## MgCl₂(10-14), reaction Mg(py)* + pyridine(g) → Mg(py)2* (py = pyridine) at a top Mg atom (originally bonded to 5 Cl), periodic surface cell, 1.56 nm² in area
r2SCAN+rVV10 results
remark: not checked against measurements; a state may be metastable
energy of reaction for ligand uptake: -0.25 eV

## SiI₂CH₃* on Si-terminated Mo₃Si(110)
rev-vdW-DF2 results
shortest Si–Mo bond length between adsorbate and surface: 2.46 Å
shortest I–Mo bond length between adsorbate and surface: 2.98 Å
r(C–H) within the adsorbate: 1.10 Å
r(C–Si) within the adsorbate: 1.89 Å
r(Si–I) within the adsorbate: 2.69 Å

## isolated neutral Be–Tl atom pair, stationary Be atom bombarded by Tl at the stated lab energy, classical treatment, repulsive wall only, lowest state found
scalar-relativistic r2SCAN results
remark: not checked against measurements
nuclear stopping cross-section ε_n at an incident energy of 2368 eV: 513 eV Å²
nuclear stopping cross-section ε_n at an incident energy of 7103 eV: 862 eV Å²
nuclear stopping cross-section ε_n at an incident energy of 23678 eV: 1310 eV Å²
nuclear stopping cross-section ε_n at an incident energy of 71035 eV: 1720 eV Å²

## MoO₂F₂(ads) → MoOF₂(ads) + O(ads) on the Mo(110) surface
harmonic transition-state theory on optB88-vdW//rev-vdW-DF2 results
remark: the same calculation in rev-vdW-DF2 missed its lab check on barriers; it probably has a faster way to split
log10 of the forward rate constant in s⁻¹ at 200 °C: 10.9
log10 of the forward rate constant in s⁻¹ at 300 °C: 11.2
log10 of the forward rate constant in s⁻¹ at 400 °C: 11.4
log10 of the reverse reaction rate per site in s⁻¹ at unit coverages and 300 °C: 7.4
common logarithm of the reaction probability per molecule striking the surface from the gas at 300 °C: 0.0

## the second transition state in the aqueous cleavage of the Si-O bond of SiF3-OAs(OH)2 (a cluster model of arsenic-doped oxide) by F⁻, 3 further explicit waters, etchant at 1 mol/L, associative path; at this point: Si-O forms
ωB97M-V/SMD//B3LYP-D4 results
WBI(Si–O_leaving): 0.65
IAO-derived charge of the silicon center: 2.01 e
IAO-derived partial atomic charge on the O being displaced: -0.94 e
Si-O Wiberg bond order (forming bond): 0.07

## beryllium-doped Zn₀.₆₇Mg₀.₃₃O, hexagonal BN-like polymorph with planarity enforced, 16.7% cation-site doping, fully relaxed, single Zn₂₄Mg₁₆Be₈O₄₈ SQS
r2SCAN+rVV10 results
effective coordination number of oxygen: 3.4
mean O bond length: 1.883 Å

## isolated neutral Sc–Zr atom pair, most stable electronic state found within the spin-unrestricted approach
scalar-relativistic r2SCAN results
remark: spin-contaminated, so the true ground state's may differ
number of unpaired electrons (n_α − n_β) at r = 2.2 Å: 3

## the gas-phase reaction AlH2I → AlHI + H
a collision-limit estimate on ωB97M-V//PBE0-D3(BJ) with Lindemann falloff results
remark: not checked against measurements
log10(k_max / s⁻¹) at 300 °C in 100 Pa N₂, with k_max an upper bound on the rate constant: -19.4

## cubic boron arsenide (#216), Sb_B, q = +1, S = 1/2, no scattering by free electrons or holes
r2SCAN + T-matrix and Boltzmann transport results
remark: this method missed its lab check on dopants that give free carriers; leaves out scattering by the defect's spin or reorientation
defect concentration at which κ_latt(300 K) is 10% below its defect-free value: 4.6e+17 cm⁻³
defect concentration at which κ_latt(300 K) is 50% below its defect-free value: 4.7e+18 cm⁻³

## gas-phase protolysis MoH2Cp2 + HCOOH → MoH(HCOO)Cp2 + H2
r2SCAN-D4//ωB97X-D3(BJ) results
remark: the same calculation in ωB97M-V missed its lab check on activation energies
ΔH‡ (298 K, singlet path, vs. separated reactants): 124.1 kJ mol⁻¹

## hexagonal LuCuSi (#194), crystal structure from r2SCAN
r2SCAN + Boltzmann transport with a constant mean free path results
remark: this method missed its lab check; the mean Hall coefficient's sign depends on the scattering that is assumed; the bands' parts of the mean Hall coefficient nearly cancel, so unequal scattering could change even its sign
weak-field ordinary Hall coefficient at 295 K with the magnetic field along the a axis: -1.28 ×10⁻¹⁰ m³/C
low-field ordinary Hall coefficient R_H at 295 K for B ∥ c: -5.13 ×10⁻¹⁰ m³/C
direction-averaged ordinary low-field Hall coefficient R_H at 295 K (negative for electrons): -2.56 ×10⁻¹⁰ m³/C

## Cu₂O(100) with 5.6 bridging OH/nm² (model of native copper oxide), reaction O-H* + WCl5 → O-WCl4* + HCl, 1.43 nm² surface unit cell, gas-phase pressure of 10 Pa
transition-state theory on r2SCAN+rVV10 results
remark: not checked against measurements; a lower, reacted state exists; with estimated vibrations
E_A (Arrhenius) for volatile product desorption at 250 °C: 0.39 eV
log10 of the product desorption prefactor in s⁻¹ (250 °C): 14.9
log10(k_des/s⁻¹) of the gaseous product at 250 °C: 11.1

## amorphous form of InGaZnO₄, Zn atom (bonded to 4 O at 1.85 to 2.07 Å), undefected host, quenched structure no. 4
r2SCAN with semicore states results
remark: such values missed their lab check; a learned potential made the glass
electric quadrupole interaction constant C_Q(⁶⁷Zn): -28.5 MHz

## interstitial F at the coincidence interface of tetragonal MoSi2(110) with β-Si3N4(0001), one impurity atom per 0.53 nm², near-coincidence match of 3:1 surface cells, in-plane rotation 29.9°, misfit accommodated by straining Si₃N₄ 3.1% and 2.8%
r2SCAN meta-GGA results
remark: not checked against measurements; an idealized interface, with no sites tried inside the Si3N4
ΔE_seg for the preferred segregation site, vs an interstitial site in bulk MoSi₂ (<0 = bound): -5.20 eV

## Br in place of one N atom in the top plane of the TiN(100) surface, Br displaced from the lattice site after relaxation
r2SCAN+rVV10 on rescaled rev-vdW-DF2 geometries results
remark: the same calculation in rev-vdW-DF2 missed its lab check on pure metals
substitution energy (Br taken from gaseous HBr minus ½ H2, N returned to gaseous NH3 minus 3/2 H2): -0.44 eV
segregation energy E_seg with respect to the same type of site at a depth of 4.3 Å (negative if this site is favoured): -7.20 eV

## CH₂C(CH)OH(ads) → CHC(CH)OH(ads) + H(ads) on the Ni(111) surface
optB88-vdW//rev-vdW-DF2 results
remark: not checked against measurements
reaction energy at infinite separation of the adsorbed species: -0.13 eV

## Si-terminated PtSi(011) slab (axes b < a < c) carrying adsorbed SiHCl₂
rev-vdW-DF2 results
minimum Si(ads)-Si(surf) bond distance: 2.34 Å
r(Cl–Si) within the adsorbate: 2.07 Å
r(Si–H) within the adsorbate: 1.49 Å

## amorphous In-Zn oxide (In:Zn = 2:1), O atom (bonded to 4 In; 2.69 Å from the defect) at an O vacancy (charge +2; the missing O was bonded to 3 In; nearest metals In at 2.1 Å, In at 2.6 Å, In at 3.4 Å, In at 3.5 Å and In at 3.5 Å)
HSE06 on r2SCAN geometries results
remark: such values missed their lab check; a learned potential made the glass
NQCC C_Q for ¹⁷O: -4.08 MHz

## NiAl(110) (clean surface), N atom (in C6H18N3Si; bonded to 2 C and Si, and to Al of the surface; one of 2 alike) of reacted SiH(NMe2)3 (split into C6H18N3Si (on Al and Ni) and H (on Ni)), surface coverage 1.08 nm⁻²
r2SCAN+rVV10 results
remark: other products may be lower
minimum N–C bond length: 1.47 Å
longest N-C bond distance: 1.48 Å
d(N–Si): 1.88 Å
length of the N-Al bond to the substrate: 2.14 Å
height h above the top non-H atom of the adsorbate-free slab: 2.3 Å

## H atom transfer from adsorbed COOH to the Si-terminated Mo₅Si₃(110) surface, leaving CO₂*
optB88-vdW//rev-vdW-DF2 results
remark: the same calculation in rev-vdW-DF2 missed its lab check
activation energy from the adsorbed reactant: 0.88 eV

## α-germanium, Tiᵢ, spin magnetic moments of 2 and 3 μB in charge states +2 and +1, respectively
DD-r2SCAN results
remark: such barriers missed their lab check, and real ones can be far lower
Marcus barrier height for electron trapping at the defect with charge +2: 1.56 eV
ΔE_b for hole capture, q = +1 (classical, from potential energy curves along the configuration coordinate): 0.00 eV
nonradiative hole capture barrier in the Marcus approximation, charge state +1 before capture: 0.00 eV

## the reaction C2H2* → CHC* + H* on Hf/N-terminated HfN(100)
RPBE//rev-vdW-DF2 results
remark: not checked against measurements; the program warned about an electronic state
reaction energy at infinite separation of the adsorbed species: 0.09 eV

## CrO₂(OH) → CrO₂ + OH (gas phase)
CCSD(T)//ωB97X-D3(BJ) results
remark: not checked against measurements; some of this molecule's thresholds have a large triples correction; spin-contaminated
D_0: 4.22 eV

## fluorine substituting for oxygen in amorphous indium zinc oxide with In:Zn = 1:1, O site originally coordinated by three Zn at 1.92, 1.96 and 2.04 Å and one In at 2.21 Å
DD-PBE0 results
remark: a learned potential made the glass; not checked against measurements; one site in one model; includes a lasting rearrangement of the glass
reaction energy for filling the oxygen vacancy with ½F₂ (charge state 0 → +1, Fermi level at the CBM, negative if favorable): -4.62 eV
reaction energy for filling the oxygen vacancy with ½F₂ (charge state +2 → +1, Fermi level at the CBM, negative if favorable): -4.36 eV

## Ni(iPr-dad)2 adsorbed on Ni-terminated δ-Ni2Si(100) (axes b < a < c), iPr-dad: 1,4-diisopropyl-1,4-diazabutadiene
rev-vdW-DF2 results
shortest N–Ni bond length between adsorbate and surface: 2.04 Å
shortest C–Ni bond length between adsorbate and surface: 2.05 Å
shortest H–Ni bond length between adsorbate and surface: 1.79 Å
d_max(C-C) within the adsorbate: 1.53 Å
longest intra-adsorbate Ni-N bond length: 1.98 Å
longest intra-adsorbate C-N bond length: 1.49 Å

## cubic RuAl (ruthenium aluminide) (#221), vacancy-mediated Li diffusion, replacing ruthenium, with a ruthenium-site vacancy as its partner
r2SCAN meta-GGA results
net Bader charge of the Li atom in the transition state: 0.83 e
magnetic moment of Li at the transition state: 0.0 μB
V_rel (saddle point): 3.9 Å³
minimum Li-Al distance at the transition state: 2.64 Å
minimum Li-Ru distance at the transition state: 2.88 Å

## chlorine substituting for oxygen in amorphous indium gallium oxide with In:Ga = 1:2, threefold O site in the pristine host, with Ga at 1.82 Å and In at 2.10 and 2.21 Å
HSE06 hybrid DFT results
remark: a learned potential made the glass; not checked against measurements; one site in one model
reaction energy for filling the oxygen vacancy with ½Cl₂ (charge state 0 → +1, Fermi level at the CBM, negative if favorable): -1.96 eV
reaction energy for filling the oxygen vacancy with ½Cl₂ (charge state +2 → +1, Fermi level at the CBM, negative if favorable): -2.60 eV

## unsaturated bond on a Ge atom bonded to three other Ge atoms, close to the interface of GeO₂ on Ge(001), 0.9 Å into the Ge from interface 1, total charge 0, reaction: Ge• + HF → Ge-F + H
r2SCAN+rVV10 results
remark: one path at one site in one model; may include a change elsewhere in the stack; the end is hardly a minimum; not checked against measurements
energy change from the isolated neutral dangling bond and gaseous HF to the final state: 1.35 eV

## Hf(NEtMe)4 adsorbed on bare cubic TaN(100), distorted, associative (non-dissociative) adsorption at 0.65 nm⁻²
r2SCAN+rVV10 results
remark: the thin slab distorts; the surface is metastable, as it has a lower form
net Bader charge of the adsorbate: -0.23 e
adsorption-induced work function change: -1.03 eV

## 2H-WSe2 (P63/mmc), interstitial H, 2H polytype, at the measured lattice, charge +1, D3h symmetry
r2SCAN meta-GGA results
interatomic distance d_H–W from the defect H, averaged over 3 adjacent W atoms: 1.911 Å
net spin magnetic moment: 0 μB

## 4H-silicon carbide (#186), La_C, Wyckoff 2b site with 4 Si neighbours, mean distance 1.88 Å, under the most favourable growth conditions, Δμ_La = -1.03 eV and Δμ_C = -0.01 eV relative to the elemental phases
r2SCAN with HSE06 band edges results
remark: not converged with the cell's size; not checked against measurements
defect formation energy at the valence band maximum (q = +2): 9.41 eV
defect formation energy at the valence band maximum (q = +1): 11.20 eV
defect formation energy at the valence band maximum (q = 0): 13.20 eV
defect formation energy at the valence band maximum (q = -1): 15.54 eV
defect formation energy at the valence band maximum (q = -2): 19.02 eV
ΔH_f (E_F = E_VBM + E_g/2): 12.55 eV

## reaction BCl₂(g) + e⁻ → BCl⁺(g) + Cl(g) + 2e⁻
CCSD(T)//ωB97X-D3(BJ) results
remark: not checked against measurements
E_th (thermochemical, 0 K): 13.28 eV